Computed values

[r²SCAN] Zn2SnO4 (P4122) with Ti on 12.5% of the Sn sites (1.5×10²¹ cm⁻³), periodic array of neutral dopants, at the undoped r2SCAN lattice, site symmetry 2 (remark: not checked against measurements): mean radius R_1 of the first coordination shell of Ti = 2.002 Å, distance from Ti to its closest neighboring atom = 1.876 Å, max. Ti NN distance = 2.132 Å, shift of Ti away from its nominal lattice site = 0.10 Å, average nearest-neighbor distance of the replaced atom in the undoped crystal = 2.076 Å